Simulation summary

- Ca₃P₃N₇ (space group #13), 300 K: DFT-r2SCAN 50% quantile of the κ_L-weighted phonon frequency distribution for a 100 nm grain size 122 1/cm, 90% quantile of the κ_L-weighted phonon frequency distribution for a 100 nm grain size 593 1/cm
- NiPdO₃ (space group #148), 600 K: r²SCAN+U 50% quantile of the κ_L-weighted phonon frequency distribution for a 100 nm grain size 107 1/cm, 90% quantile of the κ_L-weighted phonon frequency distribution for a 100 nm grain size 212 1/cm
- cuprous chromite (space group #166), 600 K: r²SCAN+U 50% quantile of the κ_L-weighted phonon frequency distribution for a 100 nm grain size 176 1/cm, 90% quantile of the κ_L-weighted phonon frequency distribution for a 100 nm grain size 313 1/cm
- monoclinic iron germanide, 300 K: DFT-r2SCAN 50% quantile of the κ_L-weighted phonon frequency distribution for a 100 nm grain size 95 1/cm, 90% quantile of the κ_L-weighted phonon frequency distribution for a 100 nm grain size 215 1/cm
- WMo₃Se₄S₄ (space group #156), 600 K: r²SCAN+rVV10 50% quantile of the κ_L-weighted phonon frequency distribution for a 100 nm grain size 103 1/cm, 90% quantile of the κ_L-weighted phonon frequency distribution for a 100 nm grain size 164 1/cm
- Sr₂MnTaO₆ (space group #14), 300 K: r²SCAN+U 50% quantile of the κ_L-weighted phonon frequency distribution for a 100 nm grain size 87 1/cm, 90% quantile of the κ_L-weighted phonon frequency distribution for a 100 nm grain size 343 1/cm
- CaCuGeO4·H2O (space group P21/c), at 600 K: DFT-r2SCAN 50% quantile of the κ_L-weighted phonon frequency distribution for a 100 nm grain size 71 1/cm, 90% quantile of the κ_L-weighted phonon frequency distribution for a 100 nm grain size 183 1/cm
- MnSbSe₄ (space group #12), 600 K: r²SCAN+rVV10 50% quantile of the κ_L-weighted phonon frequency distribution for a 100 nm grain size 59 1/cm, 90% quantile of the κ_L-weighted phonon frequency distribution for a 100 nm grain size 106 1/cm
- NiTi2O5 (space group Cmcm), at 600 K: r²SCAN+U 50% quantile of the κ_L-weighted phonon frequency distribution for a 100 nm grain size 96 1/cm, 90% quantile of the κ_L-weighted phonon frequency distribution for a 100 nm grain size 388 1/cm
- Na₃Mg₂P₅O₁₆ (space group #13), 300 K: DFT-r2SCAN 50% quantile of the κ_L-weighted phonon frequency distribution for a 100 nm grain size 64 1/cm, 90% quantile of the κ_L-weighted phonon frequency distribution for a 100 nm grain size 310 1/cm
- MgGa₂Se₂S₂ (space group #166), 300 K: r²SCAN+rVV10 50% quantile of the κ_L-weighted phonon frequency distribution for a 100 nm grain size 76 1/cm, 90% quantile of the κ_L-weighted phonon frequency distribution for a 100 nm grain size 135 1/cm
- FeTi₂O₂(PO₄)₂ (space group #14), 600 K: r²SCAN+U 50% quantile of the κ_L-weighted phonon frequency distribution for a 100 nm grain size 85 1/cm, 90% quantile of the κ_L-weighted phonon frequency distribution for a 100 nm grain size 687 1/cm
- Co₅FeS₈ (space group #216), 300 K: DFT-r2SCAN 50% quantile of the κ_L-weighted phonon frequency distribution for a 100 nm grain size 97 1/cm, 90% quantile of the κ_L-weighted phonon frequency distribution for a 100 nm grain size 233 1/cm
- Ba₂MgReN₄ (space group #11), 300 K: DFT-r2SCAN 50% quantile of the κ_L-weighted phonon frequency distribution for a 100 nm grain size 58 1/cm, 90% quantile of the κ_L-weighted phonon frequency distribution for a 100 nm grain size 145 1/cm
- La₃Gd₅O₁₂ (space group #24), 600 K: DFT-r2SCAN 50% quantile of the κ_L-weighted phonon frequency distribution for a 100 nm grain size 53 1/cm, 90% quantile of the κ_L-weighted phonon frequency distribution for a 100 nm grain size 121 1/cm
- RbGdW₂O₈ (space group #15), 300 K: DFT-r2SCAN 50% quantile of the κ_L-weighted phonon frequency distribution for a 100 nm grain size 60 1/cm, 90% quantile of the κ_L-weighted phonon frequency distribution for a 100 nm grain size 346 1/cm